## Ga5N2P3(100) slab (Imm2, orthorhombic), film thickness 7.1 Å
HSE06 results
calculated smallest valence-to-conduction band gap at the same k-point: 2.404 eV

## Sn7Si5 (Pm, monoclinic), neutral Vac_Sn center (site 7 of 7), 24-atom simulation cell, Si-rich chemical potentials
r2SCAN results
remark: doubtful
formation energy E_f: 3.07 eV

## VRuGa (I4mm)
PBEsol results
θD from the mean sound velocity: 455.8 K

## SrPt3Si2 (P63/mmc, hexagonal), neutral Vac_Sr center, 36-atom host supercell
r2SCAN results
remark: doubtful
near-Fermi-level density of states (DOS, window half-width ≈ 0.4 eV): 0.414 states/eV per atom

## MgIrP(010) slab (P21/c, monoclinic), film thickness 7.7 Å
LDA results
near-Fermi-level density of states (DOS, window half-width ≈ 0.2 eV): 0.404 states/eV per atom

## MoIr (P4/mmm), (110) surface, 3.9 Å film
HSE06 results
work function φ: 4.52 eV

## Pt2CuGa (P4/mmm, tetragonal), neutral Vac_Ga center, 32-atom supercell, referenced to the pure elements
r2SCAN+SOC results
remark: doubtful: it includes the strain energy of another functional's geometry
formation energy E_f: 2.40 eV

## Zr4TiAl3 (Fmmm, orthorhombic)
r2SCAN results
near-Fermi-level density of states (DOS, window half-width ≈ 0.4 eV): 0.746 states/eV per atom
degree of spin polarisation around EF: -6.46 %
maximum local spin moment: 1.185 μB

## Th2Al2C3(010) slab (Pnnm, orthorhombic), film thickness 5.8 Å
r2SCAN results
mean distance to the closest neighbouring atom: 2.019 Å
slab thickness d between the centres of the outermost atoms: 3.131 Å
shortest nearest-neighbor distance: 1.865 Å

## Sc2Au2Zn3 (C2/m, monoclinic)
r2SCAN results
lattice constant a: 9.473 Å
lattice constant b: 4.340 Å
lattice parameter c: 6.367 Å
density ρ: 9.195 g/cm3
mean distance to the closest neighbouring atom: 2.626 Å
cell angle beta (conventional cell): 110.2 deg

## GdCuO2, slab cut parallel to the (11-20) plane, ≈7-Å-thick layer with the outermost Gd substituted by Co, indices in the ordered crystal's lattice basis
HSE06 results
maximum local spin moment: 6.937 μB

## ordered GaAs0.5Sb0.5 (P21, monoclinic)
HSE06 results
calculated band gap: 0.00 eV
experiment: GaAs0.5Sb0.5 (alloy, F-43m): band gap 0.81 eV

## YScCu (P4/nmm, tetragonal), neutral Vac_Cu center, 24-atom host supercell
r2SCAN results
near-Fermi-level density of states (DOS, window half-width ≈ 0.4 eV): 1.064 states/eV per atom

## SrRu2GeP (I4mm, tetragonal), Co_Ru center, 1 out of 10
optPBE-vdW results
near-Fermi-level density of states (DOS, window half-width ≈ 0.4 eV): 0.422 states/eV per atom

## Mg4La4Zn3CdIn4 (P-43m, cubic)
HSE06 results
formation enthalpy: -0.39 eV per atom

## ordered Sn0.125Ge0.875Se (Pm, monoclinic), neutral Vac_Se center (site 8 of 8), 32-atom host supercell
LDA results
calculated widest band gap in the vicinity of the Fermi level: 0.260 eV
calculated E_gap (HOMO-LUMO): 0.260 eV

## 3R beta-CuCNS (R3m, rhombohedral), Mn_Cu center, 1 out of 8
vdW-DF2 results
remark: doubtful: it includes the strain energy of another functional's geometry
substitution energy: 0.70 eV

## LaPdGe2Si, (100) film, about 11 Å thick (on the ordered crystal's own axes), with Y for the outermost La
HSE06 results
near-Fermi-level density of states (DOS, window half-width ≈ 0.2 eV): 0.231 states/eV per atom

## Ta2Mn3Ge (R-3m), Hf substituting for Ta, 1 in 8
r2SCAN results
near-Fermi-level density of states (DOS, window half-width ≈ 0.4 eV): 0.695 states/eV per atom
degree of spin polarisation around EF: -1.27 %
total spin moment per cell: 20.05 μB
maximum local spin moment: 2.245 μB

## SrAg2SnS3Se (P1, triclinic), neutral Vac_Ag center (site 1 of 2), 32-atom supercell, referenced to the pure elements
r2SCAN+D3(BJ)-ATM results
formation energy E_f: 0.30 eV

## MAX-phase niobium gallium carbide, Sn_Ga center, 1 out of 8
HSE12 results
near-Fermi-level density of states (DOS, window half-width ≈ 0.4 eV): 0.289 states/eV per atom

## ZrV2Ga4 (I4/mmm, tetragonal)
r2SCAN results
formation enthalpy: -0.47 eV per atom

## OsTlOCl4 (C2/m, monoclinic), ultrathin sheet, 2L
r2SCAN+rVV10 results
remark: doubtful
work function φ: 6.70 eV

## fcc nickel, Rh_Ni center, 1 out of 27
r2SCAN results
near-Fermi-level density of states (DOS, window half-width ≈ 0.4 eV): 1.170 states/eV per atom
degree of spin polarisation around EF: -74.79 %
maximum local spin moment: 0.855 μB